First-principles data

Crystal	Space group	Case	Functional	Remark	Formation energy [eV]
triclinic Sc6C2PSe3	P-1, No. 2	neutral Sc vacancy defect (next to 2 C, 1 P and 3 Se), 36-atom cell, from the pure elements	SevenNet-l3i5 (machine-learned potential)	-	4.20
orthorhombic barium monouranate (BaUO4)	Pbcm, No. 57	neutral O vacancy defect (site 2 of 3), 24-atom cell, from the pure elements	HSE06	doubtful: it includes the strain energy of another functional's geometry	4.94
rhombohedral Sc4Ir2In	R-3m, No. 166	neutral In vacancy defect, 49-atom cell, from the pure elements	PBEsol	-	1.21
TiMoSn	I4/mmm	neutral Sn vacancy, 30-atom cell, from the pure elements	HSE06	doubtful: it includes the strain energy of another functional's geometry	1.65